DFT results

r2SCAN+D3(BJ) run on TaTi2Sn2Se10 [C2/m, No. 12], two-dimensional structure, 1-layer finished: ΔHf = -0.75 eV/atom
PBEsol+D3 run on MgAl4O7 [C2/c, No. 15], neutral Al self-interstitial (Al(i)), 48 atoms per supercell finished: computed widest DOS gap near the Fermi level EF = 1.783 eV, computed energy gap between occupied and unoccupied states = 0.415 eV
vdW-DF-cx run on InP(100) [P42/mnm, No. 136], d_slab = 17.9 Å finished: conduction band minimum below the vacuum level = 4.38 eV; vs measured: InP (F-43m): electron affinity 4.3 eV ((100) face, cleaned and annealed surface, UV photoemission)
r²SCAN run on Sc6In2O [Fm-3m, No. 225] finished: mean density of states in a window of roughly ±0.2 eV centred on EF = 1.097 states/eV per atom
r2SCAN+D3(BJ) run on BrI [Cmcm, No. 63] finished: volume = 37.2 A^3/atom
PBEsol run on In4GaAl2As7 [Cm, No. 8], neutral As vacancy (V(As)) (site 1 of 7), 42-site supercell, all Δμ = 0 relative to the elemental phases (remark: doubtful) finished: defect formation enthalpy ΔHf = 2.85 eV
optB88-vdW run on Hg2Mo2Ni3Ir [I4mm] (remark: doubtful: it includes the strain energy of another functional's geometry) finished: excess enthalpy over a mechanical mixture of P4/mmm HgMoIr2 and P4/mmm HgMoNi2 = -0.224 meV per atom
PBEsol run on Co2WSi2 [I4/mmm, No. 139] (remark: without LO-TO splitting) finished: highest-frequency Γ mode without LO–TO splitting = 585 1/cm
HSE06 run on La2Cu2O5 [Pbam], W substituting for La, 1 in 8 (remark: doubtful: the run may have ended in a false, metastable or unconverged electronic or spin state) finished: ΔE_sub = 2.52 eV
PET-OMat-S (machine-learned potential) run on Ag2In2S3Te [C2, No. 5], S-site As (As(S)) (site 2 of 2), 1 of 12 replaced finished: ΔE_sub = 1.25 eV
PBEsol run on CdZn4Se4Te(010) [Imm2, No. 44], d_slab = 8.2 Å finished: surface energy σ = 0.36 J/m²
PET-MAD-S 1.6 (machine-learned potential) run on MgPb4S4Se [Imm2, No. 44] finished: ΔHf = -0.85 eV/atom
rVV10 run on NiCuAl2 [Fm-3m, No. 225], Al-site Fe (Fe(Al)), 1 of 16 replaced finished: mean density of states in a window of roughly ±0.4 eV centred on EF = 0.321 states/eV per atom, DOS spin polarization near EF = -12.49 %, cell spin magnetic moment = 2.909 μB, largest atomic spin magnetic moment = 2.487 μB
PBEsol run on AgCd2GaTe4 [I-42m], Al substituting for Ga, 1 in 4 finished: ΔE_sub = -0.32 eV
HSE06 run on Zr2GaN(11-20) [R3m, No. 160], d_slab = 9.7 Å (remark: doubtful: it includes the strain energy of another functional's geometry) finished: surface energy σ = 1.89 J/m²
r2SCAN+rVV10 run on β-Sr2SiO4 [P21/c, No. 14], Si-site Ni (Ni(Si)), 1 of 4 replaced finished: cell spin magnetic moment = 4 μB, largest atomic spin magnetic moment = 2.001 μB
HSE06 run on MgAu2Ga [P63/mmc], Al substituting for Ga, 1 in 8 finished: mean density of states in a window of roughly ±0.4 eV centred on EF = 0.185 states/eV per atom
HSE06 run on SrCaRuH6 [F-43m] finished: ρ = 3.855 g/cc, nearest-neighbor distance averaged over all atoms = 1.913 Å, cell parameter a = 7.396 Å, average distance from Sr to its 12 nearest neighbors = 2.619 Å, average distance from Ca to its 12 nearest neighbors = 2.619 Å
PBEsol run on Mg2CuAs2O8(001) [P-1, No. 2], d_slab = 18.6 Å finished: surface energy σ = 0.46 J/m²
r2SCAN+rVV10 run on SrHOI [C2/m, No. 12] finished: ΔHf = -2.16 eV/atom
r2SCAN+rVV10 run on KZnP(11-20) [P-6m2, No. 187], d_slab = 6.0 Å finished: VBM depth below vacuum = 3.90 eV
HSEsol run on Ca4MgTe5 [R-3m, No. 166] finished: computed minimum direct energy gap = 3.134 eV
HSE06 run on Cu3PS4 [Pmn21], I substituting for S (site 2 of 3), 1 in 16 finished: computed widest DOS gap near the Fermi level EF = 0.795 eV, computed energy gap between occupied and unoccupied states = 0.795 eV, cell spin magnetic moment = 1 μB, largest atomic spin magnetic moment = 0.215 μB
r²SCAN run on La3Se2S [P-3m1, No. 164], neutral S vacancy (V(S)), 24-site supercell, all Δμ = 0 relative to the elemental phases finished: defect formation enthalpy ΔHf = 5.25 eV